r2SCAN+rVV10//rev-vdW-DF2 predicts that the cyclic adsorbate cyclo[C(CH₂)CHCHCHCHCH] on a Mo(110) slab (remark: the same calculation in rev-vdW-DF2 missed its lab check) has a formation energy relative to CH₄(g) and H₂(g) of 4.88 eV. r2SCAN ΔSCF predicts that the nearest metal to an H on metal at an O vacancy holding two H (charge +2) in amorphous InGaZnO4 of low density (4.75 g/cm³) (remark: not checked against measurements; a learned potential made the glass; without the cell's charged background, about 0.2 eV higher per unit of positive charge) has a mean shift in Ga 2p core-electron binding energy (ΔCEBE) across 6 sites where the atom is gallium, measured from that element's average in the defect-free film of 0.56 eV, a minimum Ga 2p core-level binding-energy shift over 6 Ga sites (relative to the Ga mean in the defect-free film) of 0.09 eV and a Ga 2p core-level binding energy shift relative to the Ga average in the defect-free film (maximum over 6 sites where the atom is Ga) of 1.21 eV. DD-PBE0 on HSE06 geometries predicts that the B interstitial (Bᵢ) in Si (charge 0, spin 1/2, about Cs symmetry) (remark: this charge is never the stable one) has an integrated spin density summed over all B sites of 0.32 electrons and an integrated spin density summed over all Si sites of 0.68 electrons. ωB97M-V//r2SCAN+rVV10 gives the reaction Sc(acac)* + F* + Sn(acac)2(g) → Sc(acac)2* + SnF(acac)(g) at a top Sc atom (originally bonded to 6 F) on ScF3(100) at its sixfold site (1.62 nm² cell) (remark: not checked against measurements; a state may be metastable; crowded by its periodic images) a ΔE_rxn for the ligand-uptake step of -0.16 eV. transition-state theory with Eckart tunneling on r2SCAN-D4//ωB97X-D3(BJ) predicts that the gas-phase abstraction Si(CH3)3(N(CH3)2) + H → Si(CH2)(CH3)2(N(CH3)2) + H2 has a log10 k_HPL at 100 °C (k in cm³/molecule/s) of -11.7, a log10 k_HPL at 200 °C (k in cm³/molecule/s) of -11.5, a log10 k_HPL at 300 °C (k in cm³/molecule/s) of -11.4 and a log10 k_HPL at 400 °C (k in cm³/molecule/s) of -11.3. PBEsol ΔSCF on r2SCAN+rVV10 geometries gives a surface O atom (bonded to Si, and to Si of the adsorbate; 0.4 Å below the adsorbate-free surface's top heavy atom) beside the adsorbed product of the step O-H* + SiMe3(NEt2) → O-SiMe2(NEt2)* + CH4 on non-crystalline SiO₂ carrying 4.1 OH per nm² of surface (coverage 0.69 per nm²) (remark: its lab check passed, but had no case like this; one small patch, and a learned potential made the glass; the surface is metastable, as it has a lower form; the product may have lower forms) a binding energy Eb of the oxygen 1s level with respect to the vacuum level of the surface without adsorbates (calibrated to one measured line) of 537.72 eV and an O 1s chemical shift referenced to the substrate's own O 1s line of -0.44 eV. hybrid DFT (HSE06) predicts that an Au atom occupying a Hf lattice site (AuHf) in monoclinic HfO₂ (net spin 0 μB at charge +1 and 1 μB at charge 0, in a metastable form at charge 0) (remark: one charge is never the lowest (negative U); such values missed their lab check) has a spectral width of the emission at T = 0 K (e⁻ capture, initial q = +1) of 0.62 eV. rev-vdW-DF2//r2SCAN+rVV10 gives the reaction Ta(NMe2)5 → Ta(NMe2)4* + NMe2* (Ta(NMe2)5 = pentakis(dimethylamido)tantalum) at a full inhibitor layer of butanethiol (bound by BuSH → C4H9S* + ½ H2; 5.7 per nm²) on bare ruthenium(0001) (1.57 nm² cell) (remark: not checked against measurements; a surface atom is drawn up, over an unknown barrier; the top may be a constrained point on the way into the layer) a ΔETS (vs. separated reactants) of 6.43 eV and a shift of the transition-state energy by the inhibitor, inhibited less uninhibited surface, each at its best site of 8.03 eV. PBE0-D3(BJ)/SMD//B3LYP-D4 gives the aqueous cleavage of the Ti-O bond of Ti(OH)3-OTi(OH)3 (a cluster model of TiO2) by H3PO4 (3 further explicit waters, etchant at 1 mol/L, a path on which the metal first binds the new group) (remark: this method missed its lab check; in ωB97M-V/SMD it lies below a neighboring minimum, so is no barrier from that side; includes the metal's uptake of water; the metal may hold too few waters; forms with a further bridge, which can be much lower, were left out) a relative Gibbs energy of TS4 (Ti-O bond breaking, 25 °C, separated reactants set to zero) of 6.7 kJ mol⁻¹. rev-vdW-DF2 predicts that an ordered monolayer of the thiol C12H26S (R-SH → RS* + H*, R = dodecyl, H* on a surface anion) on bare rutile TiO2(110) (2.61 molecules per nm², 1 per cell) (remark: this kind of calculation missed its lab check; sensitive to the slab's thickness; such tilts were far too large) has a θ_tilt of the chains (vs surface normal) of 63 °. LAK ΔSCF on r2SCAN geometries gives an O atom (bonded to 2 Hf at 2.00 to 2.05 Å and 1 Ti at 2.02 Å; 2.0 Å into the amorphous HfO2 from the electrode's outer plane) in a stack of non-crystalline HfO₂ confined between the (001) faces of two Ti₃AlC electrodes (remark: atoms' shifts narrowly missed their lab check; one small model of the interface; the stack's own moments are left out; the shift's zero is unsure by a few tenths of an eV) an oxygen 1s binding energy minus its average over the amorphous HfO₂ region 3 to 5.5 Å away from the metal of -0.60 eV. scalar-relativistic LDA predicts that a two-atom system of uncharged Zn and Sn in free space (lowest electronic state found, head-on collision, by centre-of-mass energy) (remark: not checked against measurements) has a distance of closest approach at 1 eV of 1.952 Å, a distance of closest approach at 3 eV of 1.823 Å, a distance of closest approach at 10 eV of 1.605 Å, a distance of closest approach at 30 eV of 1.368 Å, a distance of closest approach at 100 eV of 1.107 Å and a distance of closest approach at 300 eV of 0.875 Å.